Task: estimate the HSE06 ΔSCF on r2SCAN geometries result for a Ga atom (neighbours O at 1.81, 1.83 and 1.86 Å; H at 1.63 Å; nearest metal Zn at 2.69 Å; 1.63 Å from the defect) at an O vacancy holding one H (charge +1; as H on metal; the missing O was bonded to 1 In, 1 Ga and 1 Zn; nearest metals Zn at 2.0 Å, Ga at 2.0 Å, In at 2.5 Å, Ga at 2.7 Å and Ga at 3.1 Å) in InGaZnO4 in the amorphous state (remark: not checked against measurements; a learned potential made the glass; without the cell's charged background, about 0.2 eV higher per unit of positive charge).
Answer: Ga 2p core-level shift (CLS) from the mean Ga binding energy in the pristine film 0.10 eV